Calculated properties

Compound & System & Functional & Remark & Result \\
\hline
polar orthorhombic (Pca21) Hf0.5Zr0.5O2 with Al on 6.25% of the cation sites, Ce on 3.12% of the cation sites and compensating vacancies on 1.56% of the O sites & stress-free, one quasi-random Zr15Hf14Al2CeO63 cell, uniform polarization reversal with the polar and spacer layers swapping roles & PBEsol & not checked against measurements & energy barrier for polarization reversal 41.3 meV per formula unit; ΔE(reversed − initial), same dopant site occupancy 14.4 meV per formula unit; switched charge density along c divided by two (P$_s$) 46.9 μC/cm² \\
wurtzite GaN:Sc with 16.7% cation substitution and Sc columns running along the c axis & no applied stress, Ga$_{40}$Sc$_8$N$_{48}$ supercell, polarization reversed uniformly by way of the layered hexagonal phase & PBEsol & not checked against measurements & energy barrier for polarization reversal 322.1 meV per formula unit; ΔE(reversed − initial), same dopant site occupancy -0.1 meV per formula unit \\
polar orthorhombic (Pca21) HfO2 with Lu on 12.5% of the cation sites and Nb on 12.5% of the cation sites & stress-free, one quasi-random Hf24Lu4Nb4O64 cell, lowest unconstrained path found for polarization reversal in 32 formula units & PBEsol & not checked against measurements & energy barrier for polarization reversal 46.8 meV per formula unit \\
Pca2₁ ZrO$_2$ with 3.12% Ba on cation sites, compensated by vacancies on 1.56% of O sites & (111) film biaxially strained by -2%, one Zr$_{31}$BaO$_{63}$ SQS, P reversal in 32 f.u., lowest path found, path unconstrained & LDA & not checked against measurements & energy barrier for polarization reversal 26.7 meV per formula unit \\
Y–Ge co-doped polar o-phase ZrO$_2$ (Pca2_1) with Y on 6.25% and Ge on 3.12% of cation sites, compensated by vacancies on 1.56% of O sites & zero stress, single Zr$_{29}$Y$_2$GeO$_{63}$ SQS, lowest-energy unconstrained switching path found, 32 f.u. reversed & PBEsol & not checked against measurements & energy barrier for polarization reversal 26.0 meV per formula unit \\
polar orthorhombic (Pca21) ZrO2 with Ce on 12.5% of the cation sites, with the dopants filling adjacent cation planes in turn, normal to the polar phase's b axis & stress-free, Zr28Ce4O64 cell, uniform polarization reversal with the polar and spacer layers swapping roles & r²SCAN & not checked against measurements & energy barrier for polarization reversal 21.3 meV per formula unit; ΔE(reversed − initial), same dopant site occupancy 0.0 meV per formula unit; switched charge density along c divided by two (P$_s$) 44.2 μC/cm² \\
polar orthorhombic (Pca21) ZrO2 with Mn on 9.38% of the cation sites and compensating vacancies on 4.69% of the O sites & stress-free, one quasi-random Zr29Mn3O61 cell, uniform polarization reversal with oxygen crossing the cation planes, through Pbcm & LDA & not checked against measurements; a more distorted form of the stress-free polar phase is lower & energy barrier for polarization reversal 135.8 meV per formula unit; ΔE(reversed − initial), same dopant site occupancy 31.0 meV per formula unit; switched charge density along c divided by two (P$_s$) 73.4 μC/cm² \\
wurtzite GaN with 8.33% Gd on the cation sublattice & zero stress, one Ga$_{44}$Gd$_4$N$_{48}$ SQS supercell, coherent switching path through the planar layered-hexagonal structure & LDA & not checked against measurements & energy barrier for polarization reversal 413.2 meV per formula unit; ΔE(reversed − initial), same dopant site occupancy 0.4 meV per formula unit \\
wurtzite AlN with Be on 16.7% of the cation sites and Hf on 16.7% of the cation sites & stress-free, one quasi-random Al32Be8Hf8N48 cell, lowest unconstrained path found for polarization reversal in 48 formula units & LDA & not checked against measurements & energy barrier for polarization reversal 43.7 meV per formula unit \\
polar orthorhombic (Pca21) Hf$_{0.5}$Zr$_{0.5}$O$_2$ with Ge on 6.25% of the cation sites & (111)-oriented film at +1% epitaxial strain, biaxial, one Hf$_{15}$Zr$_{15}$Ge$_2$O$_{64}$ special quasirandom structure, uniform switching through the Pbcm phase, oxygen ions passing through the cation planes & r²SCAN & not checked against measurements & energy barrier for polarization reversal 195.7 meV per formula unit; ΔE(reversed − initial), same dopant site occupancy 3.3 meV per formula unit; switched charge density along c divided by two (P$_s$) 81.6 μC/cm² \\
Pca2₁ ZrO$_2$ with 3.12% Sr on cation sites, compensated by vacancies on 1.56% of O sites & Zr$_{31}$SrO$_{63}$ SQS (one configuration), (111) film strained biaxially by 0%, collective polarization reversal with role reversal of polar and spacer layers & r²SCAN & not checked against measurements & energy barrier for polarization reversal 43.6 meV per formula unit; ΔE(reversed − initial), same dopant site occupancy 20.4 meV per formula unit; switched charge density along c divided by two (P$_s$) 46.9 μC/cm² \\
Al–Sc co-doped polar o-phase HfO$_2$ (Pca2_1) with Al on 3.12% and Sc on 3.12% of cation sites, compensated by vacancies on 1.56% of O sites & zero stress, single Hf$_{30}$AlScO$_{63}$ SQS, lowest-energy unconstrained switching path found, 32 f.u. reversed & r²SCAN+rVV10 & not checked against measurements & energy barrier for polarization reversal 56.9 meV per formula unit \\